When Cd-site Cu (CuCd) (site 1 of 3) in ordered Mg₀.₁₂₅Cd₀.₈₇₅O (space group P3m1, no. 156) (doped with 14.3% copper) is calculated with DFT-LDA, the net spin magnetic moment per cell is 1.025 μB and the maximum local spin moment is 0.566 μB.